{"compound": "low-density amorphous InGaZnO4 (5.53 g/cm³)", "system": "In atom (with a share of the trapped electrons; neighbours O at 2.14, 2.21, 2.23 and 2.29 Å; nearest metal Zn at 2.57 Å; 1.68 Å from the defect) at an O vacancy (charge 0; the missing O was bonded to 3 In and 1 Zn; nearest metals In at 1.7 Å, Zn at 2.0 Å, In at 2.5 Å, In at 2.9 Å and In at 2.9 Å)", "method": "r2SCAN", "remark": "such values missed their lab check, which had only other elements; a learned potential made the glass", "QCC C_Q for In-115 [MHz]": -190, "quadrupolar asymmetry parameter η_Q": 0.81}